Relaxed structures from a DFT study of Si on As's site next to Si on As's site in GaAs (F-43m)

They can include metastable forms, forms that only their symmetry keeps from distorting, and reference structures, such as a clean host or a free molecule. Many lattices were held, and may come from another functional. Learned potentials proposed many of the starting structures, and made any amorphous part.

A supercell with the defect (106 As, 108 Ga and 2 Si atoms), relaxed in r2SCAN:
216
Lattice="0 0 -17.0037 17.0042 0 0 0 -17.0043 0" pbc="T T T"
Ga 14.173 -8.504 -17.002
Ga 11.33 -5.672 -16.999
Ga 14.158 -2.843 -16.994
As 1.407 -15.621 -15.621
As 7.084 -15.588 -15.588
As 12.756 -15.589 -15.588
As 4.247 -12.758 -15.589
As 9.92 -12.753 -15.587
As 15.591 -12.756 -15.59
As 1.418 -9.921 -15.586
As 7.083 -9.921 -15.586
As 12.755 -9.921 -15.586
As 4.253 -7.085 -15.587
As 9.917 -7.089 -15.583
As 15.589 -7.085 -15.587
As 1.43 -4.253 -15.589
As 7.091 -4.253 -15.581
As 12.746 -4.257 -15.58
As 4.252 -1.43 -15.592
As 9.92 -1.418 -15.586
As 15.586 -1.42 -15.589
Ga 5.662 -14.173 -14.173
Ga 11.333 -14.172 -14.171
Ga 17.002 -14.19 -14.189
Ga 2.829 -11.339 -14.172
Ga 8.498 -11.337 -14.171
Ga 14.169 -11.338 -14.171
Ga 0.002 -8.501 -14.172
Ga 5.663 -8.501 -14.171
Ga 11.336 -8.504 -14.169
Ga 2.83 -5.668 -14.173
Ga 8.502 -5.668 -14.165
Ga 14.173 -5.67 -14.169
Ga 0.003 -2.843 -14.181
Ga 5.667 -2.832 -14.173
Ga 11.332 -2.835 -14.165
Ga 2.83 -0.009 -14.188
Ga 8.498 -0.001 -14.17
Ga 14.167 -0.005 -14.171
As 4.248 -15.589 -12.757
As 9.92 -15.587 -12.753
As 15.591 -15.591 -12.756
As 1.417 -12.759 -12.759
As 7.084 -12.753 -12.753
As 12.755 -12.754 -12.753
As 4.25 -9.92 -12.752
As 9.919 -9.92 -12.752
As 15.59 -9.918 -12.753
As 1.418 -7.086 -12.751
As 7.083 -7.086 -12.751
As 12.755 -7.086 -12.751
As 4.252 -4.252 -12.754
As 15.589 -4.251 -12.753
As 1.418 -1.419 -12.757
As 7.086 -1.417 -12.752
As 12.754 -1.419 -12.752
As 9.919 -4.252 -12.749
Ga 2.829 -14.173 -11.338
Ga 8.499 -14.171 -11.337
Ga 14.17 -14.171 -11.338
Ga 5.662 -11.337 -11.336
Ga 11.333 -11.337 -11.336
Ga 16.996 -11.337 -11.335
Ga 2.83 -8.5 -11.334
Ga 8.498 -8.501 -11.335
Ga 14.169 -8.502 -11.335
Ga 0.004 -5.665 -11.335
Ga 5.664 -5.666 -11.333
Ga 11.336 -5.667 -11.335
Ga 2.835 -2.835 -11.336
Ga 8.502 -2.833 -11.335
Ga 14.174 -2.835 -11.335
Ga 0.004 -0.005 -11.337
Ga 5.664 -0.003 -11.338
Ga 11.338 0 -11.336
As 1.418 -15.586 -9.921
As 7.085 -15.586 -9.921
As 12.756 -15.587 -9.921
As 4.25 -12.752 -9.92
As 9.92 -12.753 -9.919
As 15.59 -12.754 -9.918
As 1.417 -9.913 -9.913
As 7.085 -9.919 -9.919
As 12.756 -9.918 -9.918
As 4.248 -7.083 -9.914
As 9.92 -7.085 -9.918
As 15.591 -7.081 -9.915
As 7.087 -4.25 -9.921
As 1.418 -4.248 -9.915
As 12.754 -4.25 -9.919
As 4.252 -1.416 -9.918
As 9.921 -1.416 -9.923
As 15.589 -1.417 -9.918
Ga 0.001 -14.173 -8.499
Ga 5.664 -14.172 -8.501
Ga 11.339 -14.169 -8.503
Ga 2.829 -11.335 -8.499
Ga 8.499 -11.336 -8.502
Ga 14.17 -11.334 -8.501
Ga 5.663 -8.5 -8.499
Ga 11.333 -8.502 -8.502
Ga 17.002 -8.484 -8.483
Ga 2.831 -5.659 -8.485
Ga 8.498 -5.667 -8.501
Ga 14.167 -5.664 -8.501
Ga 0.004 -2.827 -8.491
Ga 5.668 -2.835 -8.499
Ga 11.334 -2.832 -8.504
Ga 2.829 -0.001 -8.5
Ga 8.505 0.001 -8.506
Ga 14.174 0.001 -8.502
As 4.253 -15.586 -7.086
As 9.92 -15.583 -7.089
As 15.589 -15.588 -7.084
As 1.418 -12.751 -7.086
As 7.085 -12.751 -7.086
As 12.756 -12.751 -7.085
As 4.248 -9.915 -7.083
As 9.92 -9.918 -7.084
As 15.591 -9.915 -7.08
As 7.085 -7.084 -7.084
As 12.756 -7.083 -7.083
As 1.409 -7.049 -7.05
As 9.92 -4.25 -7.086
As 4.254 -4.236 -7.082
As 15.588 -4.249 -7.08
As 1.431 -1.414 -7.082
As 7.095 -1.415 -7.093
As 12.748 -1.413 -7.089
Ga 5.682 -17.001 -5.674
Ga 11.333 -17.001 -5.671
Ga 2.829 -14.173 -5.668
Ga 8.505 -14.166 -5.67
Ga 14.174 -14.171 -5.668
Ga 0.004 -11.335 -5.663
Ga 5.664 -11.335 -5.666
Ga 11.338 -11.336 -5.669
Ga 2.831 -8.485 -5.659
Ga 8.498 -8.502 -5.667
Ga 14.168 -8.501 -5.664
Ga 5.655 -5.666 -5.666
Ga 11.332 -5.667 -5.667
Ga 8.499 -2.835 -5.667
Ga 14.162 -2.827 -5.675
Ga 0.004 -0.004 -5.665
Ga -0.002 -5.593 -5.591
Ga 2.802 -2.855 -5.618
As 1.43 -15.59 -4.254
As 7.094 -15.58 -4.253
As 12.748 -15.583 -4.255
As 4.252 -12.754 -4.252
As 15.59 -12.754 -4.25
As 9.922 -12.749 -4.252
As 7.087 -9.92 -4.251
As 9.92 -7.086 -4.25
As 7.085 -4.251 -4.251
As 4.277 -1.398 -4.272
As 9.92 -1.416 -4.252
As 1.418 -9.915 -4.248
As 12.755 -9.919 -4.249
As 4.252 -7.081 -4.237
As 15.588 -7.081 -4.246
Si 1.448 -4.213 -4.216
As 12.755 -4.25 -4.25
As 15.584 -1.418 -4.248
Ga 2.801 -5.618 -2.855
Ga 14.162 -16.998 -2.841
Ga 0.004 -14.183 -2.841
Ga 5.667 -14.174 -2.835
Ga 11.335 -14.168 -2.836
Ga 2.835 -11.336 -2.833
Ga 8.502 -11.337 -2.837
Ga 14.175 -11.337 -2.833
Ga 0.005 -8.492 -2.824
Ga 5.667 -8.5 -2.836
Ga 11.332 -8.506 -2.834
Ga 8.497 -5.668 -2.834
Ga 14.159 -5.676 -2.825
Ga 5.651 -2.835 -2.834
Ga 11.332 -2.835 -2.833
Ga 16.993 -2.841 -2.838
Ga 2.801 -0.056 -2.82
Ga 8.499 -0.001 -2.834
Si 1.447 -1.449 -1.452
As 4.252 -15.592 -1.432
As 9.92 -15.586 -1.418
As 15.587 -15.591 -1.418
As 1.418 -12.757 -1.42
As 7.086 -12.752 -1.417
As 12.754 -12.753 -1.418
As 4.252 -9.918 -1.416
As 9.919 -9.922 -1.415
As 15.589 -9.919 -1.416
As 1.43 -7.082 -1.414
As 7.091 -7.091 -1.415
As 12.746 -7.091 -1.411
As 4.271 -4.267 -1.401
As 9.918 -4.252 -1.416
As 15.581 -4.249 -1.415
As 7.085 -1.417 -1.417
As 12.755 -1.417 -1.417
Ga 2.8 -2.815 -0.053
Ga -0.001 -0.082 -0.078
Ga 2.829 -14.189 -0.01
Ga 8.498 -14.172 -0.002
Ga 14.168 -14.172 -0.005
Ga 0.004 -11.338 -0.003
Ga 5.663 -11.339 -0.003
Ga 11.337 -11.338 -0.002
Ga 2.83 -8.5 0
Ga 8.502 -8.507 0
Ga 0.004 -5.666 -0.003
Ga 5.679 -5.67 0.001
Ga 8.497 -2.834 0.001
Ga 5.655 -0.003 -0.004
Ga 11.332 -0.002 -0.001
